Calculated properties

Q: What does ωB97X-D3(BJ) give for the transition state of the gas-phase protolysis SiCl2I2 + HI → SiClI3 + HCl (singlet path)?
A: The Si-Cl distance (breaking bond) is 2.32 Å, the Si-Cl Mayer bond order (breaking bond) is 0.69, the H-I distance (breaking bond) is 2.03 Å, the H-I Mayer bond order (breaking bond) is 0.33, the Si-I distance (forming bond) is 2.75 Å and the Si-I Mayer bond order (forming bond) is 0.70.

Q: What does ωB97X-D3(BJ) give for the gas-phase oxidative addition CuCp + SiH2Cl2 → Cu(SiH2Cl)CpCl (remark: a species has a lower, rearranged form; the bond is only partly broken in the product)?
A: The Si-Cl distance (broken bond, in the product) is 2.46 Å, the Si-Cl Mayer bond order (broken bond, in the product) is 0.42, the Cu-Si distance (new bond in the product) is 2.29 Å, the Cu-Si Mayer bond order (new bond in the product) is 0.57, the Cu-Cl distance (new bond in the product) is 2.13 Å and the Cu-Cl Mayer bond order (new bond in the product) is 0.76.

Task: estimate the ωB97X-D3(BJ) result for OsO4 + SiH2Cl2 → OsO3(SiH2ClO)Cl (addition, gas phase).
Answer: Si-Cl distance (broken bond, in the product) 3.02 Å, Si-Cl Mayer bond order (broken bond, in the product) 0.08, Os-Cl distance (new bond in the product) 2.34 Å, Os-Cl Mayer bond order (new bond in the product) 0.87, Si-O distance (new bond in the product) 1.65 Å and Si-O Mayer bond order (new bond in the product) 1.02

Task: estimate the ωB97X-D3(BJ) result for the gas-phase reaction SiHCl2OCH3 + CH3OH → SiHCl(OCH3)2 + HCl.
Answer: Si-Cl distance (reacting bond in the first reactant) 2.04 Å, Si-Cl Mayer bond order (reacting bond in the first reactant) 1.17, Hirshfeld charge on the Si in the first reactant 0.41 e, H-O distance (reacting bond in the second reactant) 0.96 Å and H-O Mayer bond order (reacting bond in the second reactant) 0.98